First-principles data

## aqueous cleavage of the Si-H bond of Si(OSiH3)(SiH3)2-H (a cluster model of silicon's native oxide) by acid hydrolysis with H3O⁺, adduct-free direct pathway, 1 M etchant, 3 added explicit waters
PBE0-D3(BJ)/SMD//B3LYP-D4 results
remark: this method missed its lab check; a structure keeps a stray imaginary mode; probably too high, as the hydronium must stay beside the bond
relative Gibbs free energy of the TS for Si–O formation, Si–H cleavage and 3 H transfers at 25 °C (separated reactants = 0): 120.7 kJ mol⁻¹

## hydrolytic cleavage of the tin–oxygen bond of the SnO model compound Sn(OH)-OSnOH by H2O in an aqueous medium, +3 explicit H2O, pure H2O, hydrolysis
r2SCAN-D4/SMD//B3LYP-D4 results
remark: this method missed its lab check; no saddle was found, so a constrained structure stands in for it; includes the metal's uptake of water; the metal may hold too few waters; forms with a further bridge, which can be much lower, were left out
transition-state Gibbs energy with respect to the separated reactants (Sn–O scission, 25 °C): -64.2 kJ mol⁻¹

## HOCl oxidation of the Si–H bond of the Si model cluster SiH(SiH₃)₂–H in water, single-step oxidation in 1 M etchant, 3 extra water molecules treated explicitly
ωB97M-V/SMD//B3LYP-D4 results
remark: this method missed its lab check
Gibbs energy of the transition state relative to the separated reactants (Si-O forms, H-O forms, Si-H breaks, O-Cl breaks and H transfer, 25 °C): 140.8 kJ/mol

## cleavage of the Ta–O bond by aqueous OH⁻ in the TaO(OH)₂-OTaO(OH)₂ cluster model of Ta₂O₅, 1 M etchant, +2 explicit H2O, hydrolytic cleavage
LC-ωPBE-D3(BJ)/SMD//B3LYP-D4 results
remark: this method missed its lab check; in ωB97M-V/SMD it lies below a neighboring minimum, so is no barrier from that side; includes the metal's uptake of water; the metal may hold too few waters; forms with a further bridge, which can be much lower, were left out
Gibbs free energy of the TS relative to separated reactants, Ta-O cleavage with H transfer, at 25 °C: -72.5 kJ mol⁻¹

## the aqueous cleavage of the Si-Cl bond of Si(SiH3)3-Cl (a cluster model of silicon after a halogen's etch) by OH⁻, 2 further explicit waters, etchant at 1 mol/L, direct path with no adduct
LC-ωPBE-D3(BJ)/SMD//B3LYP-D4 results
remark: this method missed its lab check; no saddle was found, so a constrained structure stands in for it
activation free energy with respect to the isolated reactants at 25 °C (Si–Cl scission with Si–O formation and H transfer): 36.9 kJ mol⁻¹

## Sn–O bond scission in Sn(OH)-OSnOH, a molecular model of SnO, via acidic hydrolysis with H₃O⁺ in water, 1 M etchant, +3 explicit H2O, hydrolytic cleavage
r2SCAN-D4/SMD//B3LYP-D4 results
remark: this method missed its lab check; no saddle was found, so a constrained structure stands in for it; includes the metal's uptake of water; the metal may hold too few waters; forms with a further bridge, which can be much lower, were left out
Gibbs energy of the transition state relative to the separated reactants (Sn-O forms and Sn-O breaks, 25 °C): -77.8 kJ/mol

## hydrolytic cleavage of the tantalum–oxygen bond of the Ta₂O₅ model compound TaO(OH)₂-OTaO(OH)₂ by H2O in an aqueous medium, hydrolysis route, +1 explicit H2O, neat water
ωB97M-V/C-PCM//B3LYP-D4 results
remark: this method missed its lab check; in ωB97M-V/SMD it lies below a neighboring minimum, so is no barrier from that side; includes the metal's uptake of water; the metal may hold too few waters; forms with a further bridge, which can be much lower, were left out
transition-state Gibbs energy with respect to the separated reactants (Ta–O scission, 25 °C): -3.6 kJ mol⁻¹

## Y–O bond scission in Y(OH)₂(H₂O)-OY(OH)₂(H₂O), a molecular model of Y₂O₃, via acidic hydrolysis with H₃O⁺ in water, 1 M etchant, +3 explicit H2O, hydrolytic cleavage
LC-ωPBE-D3(BJ)/SMD//B3LYP-D4 results
remark: this method missed its lab check; includes the metal's uptake of water; the metal may hold too few waters; forms with a further bridge, which can be much lower, were left out
transition-state Gibbs energy with respect to the separated reactants (Y–O scission, 25 °C): -83.4 kJ mol⁻¹
G(product complex) − G(separated reactants) at 25 °C: -98.1 kJ mol⁻¹

## the aqueous cleavage of the Hf-N bond of Hf(OH)3-NHHf(OH)3 (a cluster model of the oxidised surface of a nitride of Hf) by acid hydrolysis with H3O⁺, 3 further explicit waters, etchant at 1 mol/L, hydrolysis
LC-ωPBE-D3(BJ)/SMD//B3LYP-D4 results
remark: this method missed its lab check; the vibrations don't confirm a saddle; includes the metal's uptake of water; the metal may hold too few waters; forms with a further bridge, which can be much lower, were left out
transition-state Gibbs energy with respect to the separated reactants (Hf–N scission, 25 °C): -139.4 kJ mol⁻¹